Computed values

Within HSE06 hybrid DFT, hexagonal Gd3NiAlO7 in P6_3 is found to have a theoretical least direct gap of 5.09 eV. Sm2Ge2O7 in Fd-3m was studied in HSE06 hybrid DFT (remark: 4f levels left out), where its theoretical least direct gap equals 4.91 eV and its theoretical band gap with spin-orbit coupling equals 4.73 eV. triclinic BiZn7O3F13 in P-1 was studied in r2SCAN+rVV10, where its bulk modulus equals 117 GPa. Within HSE06 hybrid DFT, rhombohedral InAl(BO3)2 in R-3 is found to have a theoretical least direct gap of 6.06 eV and a theoretical band gap with spin-orbit coupling of 6.00 eV. In experiments on In0.25Ga0.75As (alloy, F-43m), the band gap is 1.18 eV (film, strained on GaAs, optical measurement). Within HSE06 hybrid DFT, cubic ordered In0.25Ga0.75As in P-43m is found to have a theoretical least direct gap of 1.00 eV. KSr4P2I3 in P-3m1 was studied in r2SCAN meta-GGA, where its formation energy equals -1.67 eV/atom. triclinic ordered Mg0.8Zn0.2O in P-1 was studied in r2SCAN meta-GGA, where its formation energy equals -2.69 eV/atom. tetragonal Ba4SiSb4 in P4_2/nmc was studied in HSE06 hybrid DFT, where its theoretical band gap equals 0.53 eV. Within r2SCAN meta-GGA, B6AsP5 in P31m is found to have a volume of 12.0 Å³/atom. Within r2SCAN+rVV10, trigonal K2Ge(PO4)2 in P-3 is found to have a volume of 13.7 Å³/atom. Ta35AgTe5Se5 in P4 was studied in r2SCAN+rVV10 (remark: the magnetic order is undecided), where its net magnetic moment equals 0.03 μB/atom. Within r2SCAN meta-GGA, Mg2RuF6 in P42/mnm is found to have a shear modulus of 38 GPa and a Young's modulus of 103 GPa. Within r2SCAN meta-GGA, the (110) face of orthorhombic Y2Ge5 in Pmmn is found to have a work function of 3.76 eV. MnFeVSb2(PO4)6 in R3 was studied in r2SCAN+U, where its shear modulus equals 46 GPa and its Young's modulus equals 113 GPa. cubic Sc6Cu16Al7 in Fm-3m was studied in r2SCAN meta-GGA, where its density equals 5.82 g/cm³, its energy above competing phases equals -15 meV/atom, its cohesive energy equals 4.25 eV/atom and its states at Fermi level equals 0.39 per eV per atom. Within HSEsol, SrNiO2 in R-3 is found to have a theoretical band gap of 3.52 eV.